DFT results

Within DFT-r2SCAN, tetragonal Ni₃P₂ (P-4m2, #115) (under uniaxial strain of +3% in the [100] direction, other dimensions fixed) is found to have a calculated band gap of 0.00 eV.
Within optB88-vdW, tetragonal Ga₄AlP₅ (I-4m2, #119) is found to have a volume of 20.8 Å³/atom.